Compound, Space group, Method, Result
Ge12 Pt4 Y1, "Im3̄, no. 204", r²SCAN, reflectance at 450 nm 56 %; reflectance at 550 nm 48 %; reflectance at 633 nm 48 %; reflectance at 650 nm 49 %
Mn2PdS4, Fd-3m, r²SCAN, ε2 at 3 eV excluding the intraband (Drude) term 11; ε2 at 5 eV excluding the intraband (Drude) term 4.9
Cl2 F4 Rb2 Rh1, "I4/mmm, no. 139", r²SCAN, average spin moment ms per Rh site including the moments it induces 1 μB
Sc2Ni3IrSn4, P-4m2, r²SCAN, net spin moment 0.06 μB per atom
KBaVF6, P3m1, HSE, calculated energy gap 3.64 eV
Cu1 Rh1 Y1 Zr1, "F4̄3m, no. 216", r²SCAN, partial DOS of Y 4d states at EF per eV and Y atom 0.58; partial DOS of Zr 4d states at EF per eV and Zr atom 1.31; partial DOS of Rh 4d states at EF per eV and Rh atom 0.36; partial DOS of Cu 3d states at EF per eV and Cu atom 0.13
Hf1 Rh1 Zr1, "P4/nmm, no. 129", r²SCAN, ε2 at 0.5 eV excluding the intraband (Drude) term 76; ε2 at 0.75 eV excluding the intraband (Drude) term 48; ε2 at 1 eV excluding the intraband (Drude) term 28; ε2 at 1.25 eV excluding the intraband (Drude) term 24; ε2 at 1.5 eV excluding the intraband (Drude) term 25; ε2 at 2 eV excluding the intraband (Drude) term 28
Be1 Br4 Ge1, "Cmcm, no. 63", HSE, calculated energy gap 4.00 eV